Calculated properties

[PET-OMAD-S (machine-learned potential)] NbKSe₂ (P6₃/mmc), -2% (0001) biaxial strain: elastic strain energy = 8.186 meV/atom, direction-averaged in-plane stress σ_ip (positive for tension) = -2.988 GPa
[DFT-PBE] Cd3Zn3C2Te2 (Cmm2), +2.4% biaxial strain in the (001) plane: elastic strain energy = 7.748 meV/atom, direction-averaged in-plane stress σ_ip (positive for tension) = 2.417 GPa
[PET-MAD-S 1.6+D3(BJ) (machine-learned potential)] ordered Cd₀.₆Hg₀.₄S₀.₆Se₀.₄ (R3m), ε_biax = -1.5% in the (0001) plane, all other strains zero: elastic strain energy = 4.719 meV/atom, direction-averaged in-plane stress σ_ip (positive for tension) = -1.968 GPa
[PET-OMat-S (machine-learned potential)] CsSrCl3 (P1), +2.25% shear strain between [100] and [010] (remark: doubtful): elastic strain energy = 0.353 meV/atom, shear stress component = 0.137 GPa
[SevenNet-l3i5 (machine-learned potential)] TiMoTe4, sheet, +1% uniaxial strain along a shortest lattice vector (remark: doubtful: it relaxed to a cell whose proportions differ from the given one's by over 8%): elastic strain energy = 0.242 meV/atom, uniaxial stress (tension positive) = 0.212 N/m
[MACE-MPA-0+D3(BJ) (machine-learned potential)] GaAl6P7 (R3m), +2% uniaxial strain along [1-100]: elastic strain energy = 2.980 meV/atom, σ_uniaxial (tensile > 0) = 2.400 GPa
[DFT-PBE] ordered Mg₀.₇₅Cd₀.₂₅O (Pm3̄m), -1% (111) biaxial strain: elastic strain energy = 2.270 meV/atom, direction-averaged in-plane stress σ_ip (positive for tension) = -3.179 GPa
[RPBE] ordered HgSe₀.₂Te₀.₈ (Cm), ε_biax = +1% in the (001) plane, all other strains zero: elastic strain energy = 1.762 meV/atom, direction-averaged in-plane stress σ_ip (positive for tension) = 0.759 GPa
[PBE+D3(BJ)] bismuth tellurochloride (P6₃mc), +4.5% (0001) biaxial strain: elastic strain energy = 18.61 meV/atom, direction-averaged in-plane stress σ_ip (positive for tension) = 1.948 GPa
[MEAM (force field)] PdCo (P3m1), ε_biax = +2% in the (112̄0) plane, all other strains zero: elastic strain energy = 15.42 meV/atom, direction-averaged in-plane stress σ_ip (positive for tension) = 8.903 GPa
[PET-OMat-S (machine-learned potential)] nickel titanate (R3c), ε_biax = +2% in the (0001) plane, all other strains zero: elastic strain energy = 10.59 meV/atom, direction-averaged in-plane stress σ_ip (positive for tension) = 7.735 GPa
[MEAM (force field)] h-Al₂Ti, +1.2% uniaxial strain parallel to [100]: elastic strain energy = 0.861 meV/atom, σ_uniaxial (tensile > 0) = 1.397 GPa